Computed values

Q: What does PBEsol give for the band of the skeletal bend at SiH2 bonded to N and O (mixed with the skeletal bend at C bonded to three C and N; rock of CH3 bonded to C; one mode per cell) at the reacting site before the step O-H* + O-SiH2(NHtBu)* → (O)2SiH2* + tBuNH2 (earlier: SiH2(NHtBu)2 binds at O-H and loses NHtBu as tBuNH2) on amorphous InGaZnO4 with 6.9 OH per nm² (1.2 nm² cell) (remark: such values missed their lab check in r2SCAN+rVV10; one small patch, and a learned potential made the glass)?
A: The harmonic wavenumber is 496 cm-1.

Q: What does PBEsol ΔSCF on r²SCAN+rVV10 geometries give for an F atom (in C4F5; bonded to C, and to Ru of the surface) of reacted hexafluorobutadiene (split into F (on Ru) and C4F5 (on O and Ru)) on Ru(0001)-(2×2) with 0.25 ML of O in hcp sites (0.99 nm⁻² coverage) (remark: not checked against measurements; other products may be lower)?
A: The core-level F 1s binding-energy shift (relative to F bonded to C in gaseous C4F6, F-C 1.31 Å, after adding the adsorbate-free surface's work function) is -4.02 eV.

Q: What does DD-RSH-CAM give for Pt at the Hf position in 1T-hafnium disulphide [P-3m1] (remark: a charge may not be stable)?
A: The lowest stable charge is -2 e.

Task: estimate the LAK with a full core hole on r²SCAN geometries result for an O atom (neighbours Ga at 1.82 Å (which has 5 O), Zn at 1.92 Å (4 O), Zn at 2.03 Å (5 O)) in a-InGaZnO (In:Ga:Zn = 1:4:1) (pristine, quenched model 5, 1 eV broadening, energies calibrated against the measured ZnO peak) (remark: such values missed their lab check; a learned potential made the glass).
Answer: onset of the O K-edge absorption (where the cross-section reaches 0.25 Mb) 532.17 eV, centroid of the O K-edge absorption (over 528 to 548 eV) 538.49 eV, peak energy of the O K-edge absorption (1st of 2 peaks) 535.9 eV and peak energy of the O K-edge absorption (2nd of 2 peaks) 539.4 eV

Task: estimate the r2SCAN result for substitutional Mn at the Σ5(210)[001] symmetric tilt grain boundary in fcc Cu (0 K tensile test normal to the grain boundary with no lateral cell relaxation, one Mn atom for every 0.14 nm² of boundary, 30-site bicrystal model measuring 3.6 Å in its narrowest direction with a boundary every 12 Å).
Answer: largest atomic magnetic moment (at the highest normal stress) 4.4 μB

Q: What does r²SCAN+rVV10 give for a loss peak (mostly the umbrella of CH3 bonded to Si) in the infrared difference spectrum (after less before, reacting groups only, field normal to the surface, 20 cm-1 line width) of the step O-SiMe3* + BCl3 → O-BCl2* + SiMe3Cl (earlier: SiMe3(NMe2) binds at O-H and loses NMe2 as HNMe2) on α-cristobalite SiO2(101) with 4.9 single silanols per nm² (1.6 nm² cell) (remark: such values missed their lab check in r2SCAN+rVV10; the product may have lower forms)?
A: The harmonic wavenumber is 1275 cm-1.

Task: estimate the r²SCAN molecular dynamics result for the S primary knock-on atom (PKA) in WS2 (tungsten disulphide) (2H polytype, bonded to 3 W, 150-atom supercell at 0 K, r2SCAN+rVV10 lattice, recoil along [-0.11 -0.89 1 -0.55], 104° off a bond direction, passing 1.1 Å from the S atom 4.7 Å ahead) (remark: not checked against measurements).
Answer: energy stored in the relaxed damage (after a recoil of 15.7 eV) 7.23 eV and energy stored in the relaxed damage (after a recoil of 17.2 eV) 7.23 eV

Q: What does r²SCAN+rVV10 give for a bilayer of GaSe-type GaInSe2 (Se-Ga-In-Se from the bottom) on ZrSe2 sliding from AbC AccA to AbC BaaB stacking (stacking sequence read from the bottom up, capital letters denote anions, lattice-matched by strain) (remark: not checked against measurements)?
A: The interlayer binding energy (in AbC AccA stacking) is 16.01 meV/Å², the sliding barrier (out of AbC AccA stacking) is 21.58 meV per unit cell, the sliding barrier per area (out of AbC AccA stacking) is 1.697 meV/Å² and the sliding barrier (out of AbC BaaB stacking) is 8.39 meV per unit cell.

Q: What does transition-state theory on rev-vdW-DF2 on r²SCAN+rVV10 geometries give for one HF molecule in GeSe2 (amorphous) (remark: not checked against measurements; a learned potential made the glass; uncertain by an order of magnitude or more; a real film may be far more permeable; in some cells a lower path may be missing, or what the saddle joins is unconfirmed, or the top is approximate, as no saddle converged)?
A: The log10 of the permeability in mol/(m s Pa) (dilute gas, 200 °C, median over 5 cells) is -15.4 and the log10 of the permeability in mol/(m s Pa) (dilute gas, 400 °C, median over 5 cells) is -15.1.

Task: estimate the DD-PBE0 result for Si self-diffusion along the Σ7 (321)[-111] symmetric tilt grain boundary in diamond-cubic Si (defect charge state 0) (remark: not checked against measurements).
Answer: migration barrier of the Si vacancy (along [-111]) 2.37 eV, migration barrier of the Si vacancy (along [1-45]) 2.37 eV, migration barrier of the Si self-interstitial (along [-111]) 1.26 eV and migration barrier of the Si self-interstitial (along [1-45]) 1.40 eV

Task: estimate the r2SCAN result for the H-decorated V_Ga near the Al₂O₃/GaN(0001) interface (0.8 Å into the GaN from interface 1, the Ga face, (0001), of GaN against Al2O3) (remark: one site in one model; this method missed its lab check).
Answer: N-H bond length (charge state -1) 1.028 Å, harmonic N-H stretch wavenumber (charge state -1) 3323 cm-1, anharmonic N-H stretch wavenumber (charge state -1) 3150 cm-1, harmonic N-D stretch wavenumber (charge state -1) 2428 cm-1 and anharmonic N-D stretch wavenumber (charge state -1) 2335 cm-1

Task: estimate the RPBE//rev-vdW-DF2 result for the reaction Cu(CF3C(O)CC(CF3)O)(hfac)* → Cu(hfac)* + CF3C(O)CC(CF3)O* on Al/Cu-terminated η2-CuAl(001) (axes b < c < a) (hfac: hexafluoroacetylacetonate) (remark: this method puts whole depositions too far uphill).
Answer: reaction energy (each species adsorbed separately) -0.69 eV

Task: estimate the ωB97X-D3(BJ) result for gaseous Mg(NHMe)(NEtMe) (name: (ethylmethylamido)(methylamido)magnesium).
Answer: Hirshfeld charge on the Mg atom 0.65 e, Hirshfeld charge on the methylamido ligand -0.36 e and Hirshfeld charge on the ethylmethylamido ligand -0.29 e

Task: estimate the LDA on r²SCAN+rVV10 geometries result for a shorted capacitor of wurtzite Al0.86B0.14N (0001) between Si-ended NiSi2(111) electrodes (8 cation planes thick, ordered alloy with zigzag chains of the rarer cation, fluorite-type NiSi2 strained to fit the film, abrupt single-domain model) (remark: the same calculation in r2SCAN+rVV10 missed its lab check; the electrode is strained by up to 5.8%; an electrode reconstructed; includes any change in the interface's bonding).
Answer: change in the electron barrier on polarization switching (pointing away from the electrode minus toward it) -0.59 eV

Task: estimate the RPBE ΔSCF on r²SCAN+rVV10 geometries result for an O atom (bonded to O, and to Ti of the surface; one of 2 alike) of intact adsorbed O3 on TiN(111) with NH adsorbed at 100% of the lattice positions that the next N atoms would occupy (1.08 nm⁻² coverage) (remark: not checked against measurements; an idealized termination; at best metastable, as a reacted form is lower; a bond of the surface opens).
Answer: core-level O 1s binding-energy shift (relative to O bonded to O in gaseous O3, after adding the adsorbate-free surface's work function) -8.08 eV

Task: estimate the PBEsol on HSE06 geometries result for La at the Zr position next to Ta at the Zr position in m-zirconium dioxide (charge -1, spin 1/2, about C1 symmetry, nucleus: O with 1 Ta at 2.04 Å and 2 Zr at 2.10 to 2.15 Å, 2.04 Å from the atom with the most spin).
Answer: isotropic ¹⁷O hyperfine coupling a 3.33 MHz, axial ¹⁷O hyperfine coupling b (A∥ = a + 2b) -2.17 MHz, quadrupole coupling eQVzz/h of ¹⁷O -1.62 MHz and net spin on the atom (in its Voronoi cell) 0.028 electrons

Q: What does r²SCAN ΔSCF on r²SCAN+rVV10 geometries give for an Ir atom (bonded to 5 C, and to 3 Ir of the surface) of intact adsorbed (1,3-cyclohexadiene)(methylcyclopentadienyl)iridium on clean Ir(111) surface (0.98 nm⁻² coverage) (remark: not checked against measurements; partly dissociated, with a bond stretched by over 18%; less sure for a transition metal in a compound)?
A: The core-level Ir 4f7/2 binding-energy shift (relative to Ir bonded to 9 C in gaseous Ir(MeCp)(chd), after adding the adsorbate-free surface's work function) is -0.21 eV, the initial-state part of the Ir 4f7/2 shift (relative to Ir bonded to 9 C in gaseous Ir(MeCp)(chd), after adding the adsorbate-free surface's work function) is 2.37 eV and the final-state (screening) part of the Ir 4f7/2 shift (relative to Ir bonded to 9 C in gaseous Ir(MeCp)(chd), after adding the adsorbate-free surface's work function) is -2.58 eV.

Task: estimate the PBEsol at r²SCAN's lattice result for Ag at the Zn position next to Si at the Zn position in ZnO (zinc(II) oxide) (charge +2, C1 symmetry, local vibrational mode: the 3rd highest of 4) (remark: its lab check passed, but had no case like this).
Answer: harmonic wavenumber 785 cm-1

Q: What does RPBE on rescaled r²SCAN geometries give for a freestanding NW (wire axis ∥ [010], D = 1.36 nm) of PdSi (palladium monosilicide) [Pnma] (34 atoms per unit cell, composition Pd17Si17)?
A: The density of states at the Fermi level is 0.455 states/(eV atom).

Q: What does r2SCAN give for Ti on Ta's site in TaN [P-62m] (the lowest of the inequivalent sites) (remark: not checked against measurements; may not be converged with the cell's size)?
A: The solution energy (against bulk Ti and bulk Ta) is -1.47 eV.

Task: estimate the binary-encounter-Bethe (BEB) theory on G0W0 levels//ωB97X-D3(BJ) result for gaseous SiH(NHMe) (name: hydrido(methylamido)silicon) (remark: not checked against measurements).
Answer: total electron-impact ionization cross section at 70 eV 9.77 Å², total electron-impact ionization cross section at 100 eV 9.24 Å², total electron-impact ionization cross section at 200 eV 7.06 Å², total electron-impact ionization cross section at 500 eV 4.02 Å² and total electron-impact ionization cross section at 1000 eV 2.41 Å²

Task: estimate the PBEsol result for tetragonal Hf0.5Zr0.5O2 (P42/nmc) whose cation sites are 6.25% Al and 3.12% Ti and whose O sites are 1.56% vacant for charge compensation (zero pressure, one Zr15Hf14Al2TiO63 SQS) (remark: the same calculation in r2SCAN+rVV10 missed its lab check; the tetragonal cell is distorted, and is tetragonal only on average).
Answer: mean static permittivity (at fixed strain) 31.7, lowest principal static permittivity (at fixed strain) 21.7, middle principal static permittivity (at fixed strain) 36.1 and highest principal static permittivity (at fixed strain) 37.4

Q: What does one-shot HSE06 on r²SCAN+rVV10 orbitals and geometries give for a free-standing (101) film of 6 cation layers cut from anatase (I41/amd) TiO2 (2×1 cell, bare, doped with 2 N for O and 1 O vacancy per 39 Å² cell, dopants in the outermost cation layer) (remark: not checked against measurements; the k-mesh can miss a band edge)?
A: The ionisation energy (face near the dopants) is 6.83 eV and the ionisation energy (far face) is 7.67 eV.

Task: estimate the LDA result for perovskite-type SrTiO3 in which calcium replaces 4 of the strontium atoms in 8 formula units ((111) film in coherent epitaxy on SrRuO3, one quasi-random atomic arrangement of symmetry P1) (remark: not checked against measurements).
Answer: calculated band gap 2.1 eV